a free-standing (111) film of 5 cation layers cut from cubic (Fm-3m) HfO2, with 1 HF taken up on each face per 44 Å² cell; r2SCAN+rVV10 (remark: not checked against measurements; the film left that phase as it relaxed, and what it became depends on the search; sensitive to the arrangement of H; the k-mesh can miss a band edge); mean IE of the two faces 7.67 eV; electron affinity averaged over both surfaces 2.76 eV; calculated band-gap energy (counting any surface states) 4.91 eV
amorphous ternary oxide containing indium and gallium in a mole ratio of 2 to 1, O atom (neighbours In at 2.16 Å (which has 5 O), In at 2.18 Å (5 O), In at 2.24 Å (5 O), In at 2.44 Å (6 O); 2.33 Å from the defect) at an O vacancy holding one H (charge +1; as H on metal; the missing O was bonded to 2 In and 1 Ga; nearest metals Ga at 1.9 Å, In at 2.3 Å, In at 2.6 Å, In at 3.2 Å and In at 3.4 Å); LAK ΔSCF on r2SCAN geometries (remark: not checked against measurements; a learned potential made the glass; without the cell's charged background, about 0.2 eV higher per unit of positive charge); core-electron binding energy shift ΔCEBE of O 1s from the O mean in the defect-free film 0.39 eV
bare Si0.5Ge0.5(100) in the p(2×2) buckled-dimer reconstruction, C atom (in C8H13Pt; bonded to 3 C) of reacted Pt(MeCp)Me3 (split into C8H13Pt (on Ge and Si) and CH3 (on Si)), adsorbate coverage of 0.82 per nm²; r2SCAN on r2SCAN+rVV10 geometries (remark: one random arrangement of the alloy; other products may be lower; less sure, as electrons probably drifted into a level that the hole pulls down); final-state partial charge on C from Bader analysis, including the charge of the core hole -1.18 e; change in adsorbate Bader electron population from the ground state to the core-hole state (overestimates electron transfer) 0.43
amorphous Ga-Zn oxide (Ga:Zn = 2:1), O atom (neighbours Ga at 1.84 Å (which has 4 O), Ga at 1.88 Å (5 O), Zn at 1.97 Å (4 O)), defect-free, quenched sample 2, 1 eV broadening, energy scale calibrated to ZnO's measured peak; r2SCAN with half a core hole (remark: such values missed their lab check; a learned potential made the glass); O K-edge absorption onset at a cross section of 0.25 Mb 532.46 eV; O K-edge XAS intensity-weighted average energy (IWAE, 528–548 eV) 539.17 eV; O K-edge XAS peak position (1st of 2 peaks) 536.2 eV; O K-edge XAS peak position (peak 2 of 2) 538.0 eV
bare monoclinic ZrO2(-111), ordered monolayer of the phosphonic acid C12H24F3O3P (R-PO(OH)2 → RPO3H* + H*, R = 12,12,12-trifluorododecyl, H* on a surface anion), 2.25 molecules per nm², 1 per cell; BEEF-vdW on rev-vdW-DF2 geometries (remark: not checked against measurements; protons moved, so the layer isn't quite the equation's product); monolayer formation energy per molecule from the uncoated substrate and the vapor (negative values favorable) -3.55 eV
amorphous InGaZnO4 surface carrying 6.9 × 10¹⁴ OH/cm², band of the bend of OH bonded to In and Zn (the lower in wavenumber of 2 such; one mode per cell) at the reacting site before the step O-H* + O-SiH2(NHtBu)* → (O)2SiH2* + tBuNH2 (earlier: SiH2(NHtBu)2 binds at O-H and loses NHtBu as tBuNH2), cell covering 1.2 square nanometres; rev-vdW-DF2 (remark: such values missed their lab check in r2SCAN+rVV10; one small patch, and a learned potential made the glass; less sure, as it couples to atoms that were held); harmonic vibrational wavenumber ν̃ 653 cm^-1
the reaction Si(CH3)3(N(C(CH3)(NCH3))(CH3))* → Si(CH3)2(N(C(CH3)(NCH3))(CH3))* + CH3* on Co(0001); RPBE//rev-vdW-DF2 (remark: the reactant is unbound in this method, so this means little); intrinsic activation energy of the surface step, from the adsorbed reactant 1.17 eV
cubic SrTiO3 [Pm-3m], calcium at the titanium position (CaTi); DD-RSH-CAM; (2-/0) defect level above the top of the valence band 1.29 eV; (2-/0) defect level below the bottom of the conduction band 2.98 eV
the gas-phase ion-pair formation e⁻ + NbCl4(SMe) → NbCl4⁻ + SMe⁺ (rearranged) + e⁻; r2SCAN-D4//ωB97X-D3(BJ) (remark: not checked against measurements); thermochemical threshold E_th(0 K) 7.77 eV
tetragonal (P42/nmc) Hf0.5Zr0.5O2 with Mg on 6.25% of the cation sites and compensating vacancies on 3.12% of the O sites, clamped to the polar phase's (001) plane at -2% biaxial strain, in its own lowest orientation, one quasi-random Hf15Zr15Mg2O62 cell; r2SCAN+rVV10; mean in-plane stress (tensile positive) -3.9 GPa
gaseous S(OEt)2, name: diethoxosulfur; ωB97M-V without VV10//ωB97X-D3(BJ); permanent dipole moment (PDM) 1.45 D
polar orthorhombic (Pca21) ZrO2 with Sc on 3.12% of the cation sites and V on 3.12% of the cation sites, stress-free, single Zr30ScVO64 special quasirandom structure, collective polarization reversal through the nonpolar tetragonal intermediate; r2SCAN+rVV10; average volume per cation in the transition-state structure 33.94 Å³; calculated band-gap energy (at the transition state) 2.48 eV